Simulation summary

NiAs-type MgTe (P6$_{3}$/mmc, No. 194), biaxially strained by +3% in the (11$\bar{2}$0) plane, cell otherwise fixed / r²SCAN / energy difference ΔE with respect to the unstrained lattice 16.29 meV per atom / half-trace of the in-plane stress tensor (compression negative) 3.081 GPa